First-principles data

r2SCAN meta-GGA gives O migration by the interstitial mechanism in Mo2C (Pbcn) (at the highest saddle for diffusion along [001], O next to 4 Mo and 2 C) (remark: rough, from a coarse k-mesh) a relaxation volume of 7.5 Å3.
LAK on r²SCAN geometries predicts that an O atom (bonded to 3 In and 1 Zn; 3.37 Å from the defect) at an O vacancy holding one H (charge -1; as H on metal; the missing O was bonded to 3 In and 1 Zn; nearest metals In at 2.1 Å, In at 2.1 Å, Zn at 2.2 Å, In at 2.6 Å and Zn at 3.7 Å) in amorphous mixed oxide of indium, gallium and zinc in the atomic proportions 10:1:1 (remark: such values missed their lab check; a learned potential made the glass; it may ionize in a larger cell; metals trap two of the electrons, and in HSE06 such forms are almost never as stable as charge +1) has a ¹⁷O QCC (C_Q) of 2.66 MHz.
r²SCAN+rVV10 gives the band of the antisymmetric deformation of CH3 bonded to In (4 modes per cell) at the reacting site after the step Hf-O-H* + InMe3 → Hf-O-InMe2* + CH4 (earlier: HfCl4 binds at O-H and loses Cl as HCl, then H2O replaces the grafted group's Cl with OH, releasing HCl (three times)) on α-cristobalite SiO2(101) with 4.9 single silanols per nm² (1.6 nm² cell) (remark: such values missed their lab check in r2SCAN+rVV10; the product may have lower forms) an ω_harm (lowest mode of the band) of 1437 1/cm and a ν̃_harm of the band's highest-wavenumber component of 1450 1/cm.
r²SCAN+rVV10 predicts that the reaction AlCl2* → AlCl* + Cl* (decomposition of an adsorbed fragment; the group's Cl moves to a surface Ge atom that is bonded to its site, and its Al atom bonds to a surface Ge atom that is two bonds from its site) at neighbouring atoms of two dimers in one row (Ge-AlCl2 and Ge-Cl) on otherwise clean germanium (001)-(2×1) surface (slab model with a 2.56 nm² lateral cell) (remark: a state with two lone dangling bonds may have a lower, spin-polarized form; the surface rearranged as it relaxed) has a zero-point vibrational energy (ZPVE) correction to the reaction energy of 0.00 eV.
r²SCAN on HSE06 geometries predicts that a vacancy on the N sublattice neighboring a Si-for-B substitution (V_N–Si_B) in c-boron nitride (charge +1, spin 1/2, about Cs symmetry, nucleus: B with 4 N at 1.56 to 1.57 Å, 2.49 Å from the atom with the most spin, mean of 2 alike) has a C_Q(¹¹B) of 0.24 MHz and a local spin population from Voronoi analysis of 0.011 electrons.
HSE06//r²SCAN+rVV10 gives the reaction O(surface) + H2S(g) → S(surface) + H2O(g) on initially clean MgO(100) with 0.7 nm⁻² O exchanged for S (periodic surface cell, 1.41 nm² in area) (remark: not checked against measurements) a cumulative average reaction energy up to this coverage, starting from zero of 0.02 eV.
r²SCAN+rVV10 on r²SCAN geometries predicts that an Rh atom inserted into amorphous SrTiO3 (q = -1, E_F = E_g/2 above the VBM, average of the lowest-energy sites of all cells) (remark: not checked against measurements; a learned potential made the glass) has an insertion energy relative to bulk Rh of 3.13 eV and a solution energy relative to an isolated Rh atom of -2.66 eV.
optB88-vdW//rev-vdW-DF2 gives Si2H6(ads) on Si-terminated t-MoSi2(112) (I precoverage = 5.6 nm⁻²) (slab area 1.24 × 10⁻¹⁴ cm² per cell) (remark: the same calculation in rev-vdW-DF2 missed its lab check on clean surfaces; the surface itself rearranges; the search may have missed a lower arrangement of the layer) an adsorption energy, with more negative values meaning stronger binding of -0.46 eV and a ΔΔE_ads vs. clean surface (positive = weaker binding) of 0.00 eV.